Calculated properties

## clean (110) surface of molybdenum, reaction HexSH → C6H13S* + H* (by S-H scission; HexSH = hexanethiol), supercell area 1.12 nm², p_gas = 10 Pa
transition-state theory on rev-vdW-DF2//r²SCAN+rVV10 results
remark: this method missed its lab check on sticking probabilities; an upper limit; no saddle was found
log10 of the net rate per site in s⁻¹ at 150 °C, ignoring competing reactions: 4.4
log10 of the net rate per site in s⁻¹ at 250 °C, ignoring competing reactions: 4.3
log10 of the net rate per site in s⁻¹ at 350 °C, ignoring competing reactions: 4.3
log10 of the net rate per site in s⁻¹ at 450 °C, ignoring competing reactions: 4.3

## reaction SnFCl(g) + e⁻ → SnF⁻(g) + Cl(g)
r²SCAN-D4//ωB97X-D3(BJ) results
remark: not checked against measurements
thermochemical threshold at 0 K: 2.87 eV

## quartz (silica) in P3221, trigonal, C_O–N_O, charge state 0, C1 symmetry
RPBE at r²SCAN's lattice results
C–N bond length at the defect: 1.467 Å

## V_O with 2 added H near the a-SiO2/a-InGaZnO4 interface, 2.2 Å into the a-InGaZnO4 from interface 1
HSE06 hybrid DFT results
remark: one site in one model; the passivant doesn't stay bonded at the defect
M_tot (spin) for charge state +2: 0.00 μB

## bare TiN(100) slab, reaction RuCp2 → C10H9Ru* + H* (by C-H scission, on the surface's metal atoms; RuCp2 = bis(cyclopentadienyl)ruthenium) at a full inhibitor layer of 3-hexyne (bound by hexyne → C6H9* + ½ H2; 2.8 per nm²), supercell area 1.78 nm², p_gas = 10 Pa
transition-state theory on optB88-vdW//r²SCAN+rVV10 results
remark: not checked against measurements; a higher saddle may lie on the way; an unconfirmed saddle; with estimated vibrations
base-10 logarithm of the reverse rate coefficient in s⁻¹ at 250 °C: 6.2
log10 of the reaction probability per surface collision at 250 °C: -24.2

## gaseous AsO2Cl, name: chlorodioxoarsenic
binary-encounter-Bethe (BEB) theory on Hartree-Fock orbitals with an ωB97M-V threshold results
remark: not checked against measurements
15 eV total electron ionisation (EI) cross-section: 0.317 Å²
20 eV total electron ionisation (EI) cross-section: 1.87 Å²
30 eV total electron ionisation (EI) cross-section: 4.50 Å²
50 eV total electron ionisation (EI) cross-section: 7.00 Å²
70 eV total electron ionisation (EI) cross-section: 7.79 Å²
100 eV total electron ionisation (EI) cross-section: 7.88 Å²

## hydroxylated monoclinic HfO2(-111), with 2.3 terminal OH and 2.3 bridging OH per nm², band of the O-H stretch of hydrogen-bonded OH bonded to two Hf (the lower in wavenumber of 2 such; one mode per cell) at the reacting site after the step O-H* + Hf(OMe)4 → O-Hf(OMe)3* + MeOH, 1.3 nm² cell
DFT (PBEsol) results
remark: not checked against measurements; the product may have lower forms
surface-normal component of the infrared intensity per cell: 17 km/mol

## organosilicate glass (SiCOH) with CH2 as a quarter of its bridges (modelled as Si32C16O48H32), reaction Si-O + HF → Si-F + H-O of one molecule with one Si-O bond, at one 1.63 Å bond picked as typical, with the attacked Si bonded to 4 O, and the leaving O to 2 Si at an angle of 144° to the bond
r²SCAN on r²SCAN+rVV10 geometries results
remark: the same calculation in r2SCAN+rVV10 missed its lab check on reaction energies; the glass is a bond-switching model
Δ_rE relative to the infinitely separated molecule and glass, negative if exoergic: 0.65 eV

## gas-phase dissociative ionization e⁻ + GaH3(NCMe) → GaH3 + MeCN⁺ + 2 e⁻, NCMe: acetonitrile
ωB97M-V//ωB97X-D3(BJ) results
remark: not checked against measurements
thermochemical threshold at 0 K: 12.43 eV

## InGaZnO4 quenched into the amorphous state at 3 K ps⁻¹, O atom (bonded to 3 In and 1 Zn at 2.05 to 2.15 Å), sample 8, generated by quenching, no defect introduced
r2SCAN meta-GGA results
remark: such values missed their lab check; a learned potential made the glass
nuclear quadrupole coupling constant C_Q of ¹⁷O: -2.74 MHz
quadrupolar asymmetry parameter η_Q: 0.79

## MoO(NH3)Cl4 adsorbed on the Mo/N-terminated (001) surface of β-Mo2N
RPBE//rev-vdW-DF2 results
remark: the same calculation in rev-vdW-DF2 missed its lab check
formation energy referenced to solid Mo and gas-phase HCl, NH3, H2O and H2: -4.23 eV

## bulk solid phase of MgO in Fm-3m, etch reaction MgO(s) + 2 CH3COOH(g) → Mg(CH3COO)2(g) + H2O(g)
RPBE//r²SCAN+rVV10 results
remark: only r2SCAN+rVV10 has a lab check's verdict
overall reaction energy, normalized per atom removed: 0.29 eV

## initially clean Al(111) after adsorption of 1.2 H atoms per nm², 0.83 nm² slab cell
r²SCAN+rVV10 results
remark: this method missed its lab check on level shifts
vacuum level relative to the Fermi level: 4.15 eV
ΔΦ relative to the unmodified surface: -0.04 eV

## gaseous Ge(OH)(Me-amd), name: (N,N'-dimethylacetamidinato)(hydroxo)germanium
binary-encounter-Bethe (BEB) theory on Hartree-Fock orbitals with an ωB97M-V threshold results
remark: not checked against measurements
10 eV total electron ionisation (EI) cross-section: 0.599 Å²
12 eV total electron ionisation (EI) cross-section: 1.36 Å²
15 eV total electron ionisation (EI) cross-section: 2.89 Å²
20 eV total electron ionisation (EI) cross-section: 6.51 Å²
30 eV total electron ionisation (EI) cross-section: 12.4 Å²
50 eV total electron ionisation (EI) cross-section: 17.4 Å²

## amorphous In-Ga-Zn-O (In:Ga:Zn = 1:3:2), Ga atom (bonded to 5 O at 1.86 to 2.05 Å), sample 2, generated by quenching, no defect introduced
LAK on r²SCAN geometries results
remark: such values missed their lab check; a learned potential made the glass
⁷¹Ga quadrupolar coupling constant C_Q: 27.0 MHz

## the reaction SiBrCH3* → CH3* + SiBr* on Si-terminated NbSi2(10-12)
r²SCAN+rVV10//rev-vdW-DF2 results
remark: not checked against measurements
reaction energy with each species adsorbed separately: -0.59 eV